Computed values

According to PBE+D2, SiGe (Imm2) (+1.6% uniaxial strain along [100]) has a calculated lowest direct band-gap energy E_dir of 0.287 eV.
According to PW91, K2AuSbCl6 (Fm-3m, #225) (remark: doubtful: the gap is so narrow that the bands may be crossed or inverted) has a calculated lowest direct band-gap energy E_dir of 1.416 eV.
According to PBE, InAl3P4 (Amm2, #38) (cell parameters taken from InAl3As4) has a calculated lowest direct band-gap energy E_dir of 1.327 eV.
At the PBE+D3(BJ) level, GaAl5P6 (P3m1, #156) shows a calculated lowest direct band-gap energy E_dir of 2.232 eV.
At the GW (G₀W₀@PBE) level, orthorhombic BaTiO3 (uniaxial [010] strain of +3%) shows a calculated lowest direct band-gap energy E_dir of 4.955 eV. Experimentally, unstrained BaTiO3 (tetragonal, P4mm) has a smallest direct gap of 3.05 eV (single crystal, 298 K, from k^2 extrapolation, optical absorption edge).
According to PBE+U, normal spinel Mg2SnO4 (Fd-3m) has a calculated lowest direct band-gap energy E_dir of 1.719 eV.
According to HSE06@PBE, NaZnAs (P4/nmm) (+2.25% biaxial strain in the (001) plane) has a calculated lowest direct band-gap energy E_dir of 1.079 eV.
According to HSE03, a freestanding sheet of B2PN (under an in-plane biaxial strain of +1.5%) has a calculated lowest direct band-gap energy E_dir of 2.707 eV.
According to PBE+D3(BJ), a freestanding sheet of BiSbSe3 has a calculated lowest direct band-gap energy E_dir of 0.911 eV.
According to HSE06@PBE, LaYNb2O8 (P2, #3) (-0.75% biaxial strain parallel to (100)) has a calculated lowest direct band-gap energy E_dir of 5.716 eV.
According to LDA+U, Mn2TiSnO6 (R3, #146) has a calculated lowest direct band-gap energy E_dir of 2.034 eV.
At the SCAN level, Mg2CdZnSe4 (Pm, #6) shows a calculated lowest direct band-gap energy E_dir of 1.912 eV.
At the SCAN level, PtPdSe4 (P21/c, #14) (uniaxial [001] strain of -1%) shows a calculated lowest direct band-gap energy E_dir of 0.683 eV.
According to r2SCAN+D4, K2Te (Fm-3m, #225) has a calculated lowest direct band-gap energy E_dir of 2.668 eV.
At the GW (G₀W₀@PBEsol) level, InAl2PAs2 (I-4m2, #119) (under 2 GPa) shows a calculated lowest direct band-gap energy E_dir of 1.967 eV.
According to GW (G₀W₀@PBE), cubic LaAlO3 (under 6 GPa) has a calculated lowest direct band-gap energy E_dir of 5.017 eV. Experimentally, LaAlO3 (perovskite, R-3c) at ambient pressure has a band gap of 5.6 eV.